Computed values

When lithium yttrium double tungstate (P2/c) is calculated with r²SCAN, the average volume per atom is 12.2 Å³ per atom.

We ran r2SCAN+rVV10 on KTl2VO4 (P21/m) and found that its average volume per atom is 19.1 Å³ per atom.

When Ba4Rb2S5 (P-3m1) (spin polarisation off) is calculated with r²SCAN, the average volume per atom is 34.2 Å³ per atom.

We ran r2SCAN+U+rVV10 on NbVCl4 (P2/c) and found that its average volume per atom is 21.5 Å³ per atom.

When ZrUBa2O6 (Fm-3m) is calculated with r²SCAN, the average volume per atom is 16.2 Å³ per atom.

We ran r2SCAN+rVV10 on TcY2O4 (Cmce) and found that its average volume per atom is 13.3 Å³ per atom.

When SnLuCsS4 (R-3) is calculated with r2SCAN+rVV10, the average volume per atom is 34.0 Å³ per atom.

We ran r2SCAN+U on TiCr2CdO6 (R3) and found that its average volume per atom is 10.6 Å³ per atom.